Computed values

At the r2SCAN level, YPt2Ge2 (P4/nmm) shows a permittivity at 633 nm (ε1) of -4.4 and a permittivity at 633 nm (ε2) of 14.

At the r2SCAN level, Ag₇As (Fm3̄m) shows a mean Bader basin volume (Ag) of 17.2 Å³ and a mean Bader basin volume (As) of 19.3 Å³.

At the r2SCAN level, Ba₂CuAl (Amm2) shows an absorption of a small sphere in water (400 to 700 nm) of 24 μm²/μm³ and an absorption of a small sphere in water (700 to 1350 nm) of 6.2 μm²/μm³.

At the r2SCAN+rVV10 level, NaNb₂PS₁₀ (C2/c) shows an electron mass (along b) of 5.4 m_e, an electron mass (along c) of 20 m_e and an electron mass (along a) of 28 m_e.